{"formula": "HfZrC2", "sg": "R-3m", "case": "(11-20) surface, 6.6 Å film", "xc": "GGA-PBE", "surface energy [J/m2]": 3.3}